First-principles data

DFT (r2SCAN) gives an In atom (bonded to 6 O; 3.85 Å from the defect) at an O vacancy holding one H (charge +1; as H on metal; the missing O was bonded to 4 In; nearest metals In at 2.2 Å, In at 2.2 Å, In at 2.5 Å, In at 2.6 Å and Ga at 3.6 Å) in amorphous In-Ga-O with In:Ga = 2:1 (remark: such values missed their lab check, which had only other elements; a learned potential made the glass) a ¹¹⁵In quadrupole coupling C_Q (eQV_zz/h) of -95 MHz and an asymmetry parameter η of the electric field gradient tensor of 0.76.
LAK on r²SCAN geometries gives an In atom (bonded to 6 O; 3.61 Å from the defect) at an O vacancy holding two H (charge +2; as one H on metal and a hydroxyl; the missing O was bonded to 2 In and 1 Zn; nearest metals Zn at 1.9 Å, In at 2.3 Å, In at 2.5 Å, Zn at 2.7 Å and In at 3.4 Å) in amorphous In-Zn-O with In:Zn = 5:1 (remark: such values missed their lab check, which had only other elements; a learned potential made the glass) a ¹¹⁵In quadrupole coupling C_Q (eQV_zz/h) of -187 MHz.
HSE06 on r²SCAN geometries gives an In atom (bonded to 6 O; 3.83 Å from the defect) at interstitial H (charge -1; as a hydroxyl; nearest metals In at 2.4 Å, In at 2.5 Å, Zn at 2.6 Å, In at 2.7 Å and In at 2.8 Å) in amorphous In-Zn oxide (In:Zn = 2:1) (remark: such values missed their lab check, which had only other elements; a learned potential made the glass; it may ionize in a larger cell; metals trap two of the electrons, and in HSE06 such forms are almost never as stable as charge +1; includes a lasting rearrangement of the glass; the sign means little, as η is near 1) a ¹¹⁵In quadrupole coupling C_Q (eQV_zz/h) of -97 MHz.
LAK on r²SCAN geometries predicts that an In atom (bonded to 5 O; 2.69 Å from the defect) at interstitial H (charge +1; as a hydroxyl; nearest metals Ga at 2.4 Å, In at 2.6 Å, In at 2.7 Å, In at 3.4 Å and In at 3.6 Å) in amorphous In-Ga oxide (In:Ga = 3:1) (remark: such values missed their lab check, which had only other elements; a learned potential made the glass; the sign means little, as η is near 1) has a ¹¹⁵In quadrupole coupling C_Q (eQV_zz/h) of 169 MHz.